| crystal | space group | functional | result |
|---|---|---|---|
| triclinic C<sub>18</sub>H<sub>10</sub>F<sub>4</sub>I<sub>2</sub>OS | #2 | r2SCAN+rVV10 | S 3p PDOS per atom integrated over occupied states 2.8; sulfur 3p band centre (filled states only, valence band top at zero) -4.77 eV; I 5p PDOS per atom integrated over occupied states 4.8; iodine 5p band centre (filled states only, valence band top at zero) -1.70 eV; F 2p PDOS per atom integrated over occupied states 5.2; fluorine 2p band centre (filled states only, valence band top at zero) -6.34 eV |
| monoclinic F1 O4 Sb3 | #9 | r2SCAN+rVV10 | pressure derivative of the band gap -51.5 meV/GPa; calculated change in band gap per unit volumetric strain 1.33 eV; calculated volume deformation potential of the minimum direct band gap 0.87 eV; bulk modulus 25.9 GPa |
| orthorhombic Bi1 Pd2 Sr2 | #71 | r2SCAN+rVV10 | closest Pd–Pd contact distance 2.71 angstrom; d<sub>NN</sub>(Pd–Bi) 2.88 angstrom; d<sub>NN</sub>(Sr–Pd) 3.17 angstrom |
| orthorhombic Ba2 S5 Sb2 | #46 | r2SCAN+rVV10 | Bader volume averaged over Ba sites 28.1 Å³; Bader volume averaged over Sb sites 24.7 Å³; Bader volume averaged over S sites 32.5 Å³ |
| orthorhombic Cu1 Pd5 Pt2 | #71 | r2SCAN | σ<sub>abs</sub>/V for a small spherical nanoparticle in water at λ = 400–700 nm 14 μm²/μm³; σ<sub>abs</sub>/V for a small spherical nanoparticle in water at λ = 700–1350 nm 2.3 μm²/μm³ |
| orthorhombic Ca1 Ge1 Sn1 | #63 | r2SCAN | calculated band gap 0.00 eV |
| monoclinic K3 Se6 U1 Y2 | #12 | r2SCAN+rVV10 | d<sub>NN</sub>(Y–Se) 2.89 angstrom; d<sub>NN</sub>(U–Se) 2.95 angstrom; d<sub>NN</sub>(K–Se) 3.24 angstrom |
| orthorhombic Cu1 Mn1 Se4 Sn1 | #74 | r2SCAN | unsigned on-site spin magnetic moment (Mn, w/ SOC) 4.00 Bohr magnetons; spin contribution to the total magnetic moment with SOC 3.95 μB per formula unit |
| HoCuW2O8 | P2/c | r2SCAN | single-crystal elastic constant C44 24.9 GPa; single-crystal elastic constant C55 33.2 GPa; single-crystal elastic constant C66 55.5 GPa; single-crystal elastic constant C15 -7.6 GPa; single-crystal elastic constant C25 35.7 GPa; single-crystal elastic constant C35 -0.9 GPa |
| orthorhombic Ga2 La5 Pt1 | #55 | r2SCAN | ε″ (interband, 3 eV) 6.8; ε″ (interband, 5 eV) 6.7 |
| orthorhombic Au2 Ga1 Mg8 | #71 | r2SCAN | ε″ (interband, 0.5 eV) 87; ε″ (interband, 0.75 eV) 48; ε″ (interband, 1 eV) 27; ε″ (interband, 1.25 eV) 20; ε″ (interband, 1.5 eV) 25; ε″ (interband, 2 eV) 30 |
| ZnFe2F6 | P21/c | r2SCAN+U | effective electron mass at 7° to the a direction 0.50 m₀; m<sub>e</sub>* (7° from c*) 0.54 m₀; m<sub>e</sub>* along b 0.58 m₀ |
| orthorhombic SnTe (tin monotelluride) | #63 | r2SCAN+rVV10 | single-crystal elastic constant C44 6.9 GPa; single-crystal elastic constant C55 62.6 GPa; single-crystal elastic constant C66 6.6 GPa |
| cubic F12 Li3 Mg4 Tl1 | #204 | r2SCAN | calculated smallest direct gap including spin–orbit coupling (SOC) 5.77 eV |
| monoclinic Cl6 Cs1 Na1 Tl1 | #8 | r2SCAN+rVV10 | V/N 29.2 Å^3/atom |
| monoclinic B4 Eu4 F2 O11 | #15 | r2SCAN | EFG V<sub>zz</sub> (F) -2.11 ×10²¹ V/m²; electric field gradient asymmetry η at the fluorine nucleus 0.58 |